Be3Cu2CoFe in I4mm, tetragonal
functional: r2SCAN
mass per unit volume: 6.73 g/cm³
cohesive energy Ec: 4.21 eV per atom
N(EF): 0.306 per eV per atom

MoMg3N4 in P-62m, hexagonal
functional: r2SCAN
mass per unit volume: 4.52 g/cm³
signed distance to the hull of all other phases (positive above): 278 meV per atom
cohesive energy Ec: 4.46 eV per atom
N(EF): 0.13 per eV per atom

Ge2O3 in R-3c, rhombohedral
functional: r2SCAN+U
mass per unit volume: 3.80 g/cm³

Mg2Ca3As2S2 in C2/m, monoclinic
functional: r2SCAN
mass per unit volume: 3.05 g/cm³
signed distance to the hull of all other phases (positive above): 137 meV per atom
cohesive energy Ec: 3.96 eV per atom

RuMnTc3V3 in R-3m, rhombohedral
functional: r2SCAN
mass per unit volume: 9.26 g/cm³
signed distance to the hull of all other phases (positive above): 27 meV per atom
cohesive energy Ec: 5.63 eV per atom
N(EF): 0.47 per eV per atom

Mn2MgSr2P2O2 in I-4m2, tetragonal
functional: r2SCAN
mass per unit volume: 4.29 g/cm³
signed distance to the hull of all other phases (positive above): 196 meV per atom
cohesive energy Ec: 4.38 eV per atom
N(EF): 0.16 per eV per atom

VCrCoCaSe6 in P1, triclinic
functional: r2SCAN
mass per unit volume: 5.38 g/cm³
signed distance to the hull of all other phases (positive above): 75 meV per atom
cohesive energy Ec: 3.97 eV per atom
N(EF): 0.24 per eV per atom

rutile HfO2 in P42/mnm, tetragonal
functional: r2SCAN+U
mass per unit volume: 9.27 g/cm³
measured: HfO2 (phase not stated): density 10.01 g/cm³

InCoV4CaSi in P4/mbm, tetragonal
functional: r2SCAN
mass per unit volume: 5.43 g/cm³
signed distance to the hull of all other phases (positive above): 656 meV per atom
cohesive energy Ec: 3.85 eV per atom
N(EF): 0.72 per eV per atom

ZrV2S5 in C2
functional: r2SCAN+rVV10
mass per unit volume: 3.81 g/cm³
signed distance to the hull of all other phases (positive above): 50 meV per atom
cohesive energy Ec: 5.31 eV per atom

B1 GdN
functional: r2SCAN
mass per unit volume: 9.24 g/cm³
signed distance to the hull of all other phases (positive above): -497 meV per atom
cohesive energy Ec: 6.18 eV per atom
N(EF): 0.03 per eV per atom
measured: density 9.1 g/cm³ (cubic, theoretical density)

Bi2SiS5 in P-1, triclinic
functional: r2SCAN+rVV10
mass per unit volume: 4.85 g/cm³
signed distance to the hull of all other phases (positive above): 34 meV per atom
cohesive energy Ec: 3.69 eV per atom

Al2NbO5 in P63/mmc
functional: r2SCAN
mass per unit volume: 4.07 g/cm³
signed distance to the hull of all other phases (positive above): 307 meV per atom
cohesive energy Ec: 6.29 eV per atom
N(EF): 0.22 per eV per atom

AuCu8Ni3Mn4 in Amm2, orthorhombic
functional: r2SCAN
mass per unit volume: 9.28 g/cm³
signed distance to the hull of all other phases (positive above): 70 meV per atom
cohesive energy Ec: 3.92 eV per atom
N(EF): 0.42 per eV per atom

Pd4CoB in C2/m, monoclinic
functional: r2SCAN
mass per unit volume: 10.34 g/cm³
signed distance to the hull of all other phases (positive above): 109 meV per atom
cohesive energy Ec: 4.65 eV per atom
N(EF): 0.42 per eV per atom

Fe3Mn3Si2B in P-62m, hexagonal
functional: r2SCAN
mass per unit volume: 6.45 g/cm³
signed distance to the hull of all other phases (positive above): 65 meV per atom
cohesive energy Ec: 4.63 eV per atom
N(EF): 0.59 per eV per atom

VTi2Li2N5 in C2, monoclinic
functional: r2SCAN
mass per unit volume: 4.14 g/cm³
signed distance to the hull of all other phases (positive above): 36 meV per atom
cohesive energy Ec: 5.45 eV per atom

Zn2ZrTiTe6 in Pm
functional: r2SCAN+rVV10
mass per unit volume: 5.90 g/cm³
signed distance to the hull of all other phases (positive above): 43 meV per atom
cohesive energy Ec: 3.67 eV per atom
N(EF): 0.18 per eV per atom

Sc2OH4 in R3m, rhombohedral
functional: r2SCAN
mass per unit volume: 3.17 g/cm³
signed distance to the hull of all other phases (positive above): 80 meV per atom
cohesive energy Ec: 4.19 eV per atom

Na4CdOF4 in P4/mmm
functional: r2SCAN
mass per unit volume: 4.01 g/cm³
signed distance to the hull of all other phases (positive above): 32 meV per atom
cohesive energy Ec: 3.76 eV per atom

Fe2P-type Pt2Ge
functional: r2SCAN
mass per unit volume: 16.55 g/cm³
signed distance to the hull of all other phases (positive above): 68 meV per atom
cohesive energy Ec: 5.44 eV per atom
N(EF): 0.19 per eV per atom

Sc4C2SBrCl in P63mc
functional: r2SCAN
mass per unit volume: 3.54 g/cm³
signed distance to the hull of all other phases (positive above): 7 meV per atom
cohesive energy Ec: 5.71 eV per atom

ReTiO4 in I41md, tetragonal
functional: r2SCAN
mass per unit volume: 7.75 g/cm³
signed distance to the hull of all other phases (positive above): 114 meV per atom
cohesive energy Ec: 6.30 eV per atom
N(EF): 0.25 per eV per atom

Sc4Se5 in C2/m, monoclinic
functional: r2SCAN+rVV10
mass per unit volume: 4.82 g/cm³
signed distance to the hull of all other phases (positive above): 19 meV per atom
cohesive energy Ec: 5.32 eV per atom
N(EF): 0.43 per eV per atom